DFT results

[GGA-PBEsol] RbGaP (C2/m), (010) surface, 7.9 Å film: electron affinity χ = 1.85 eV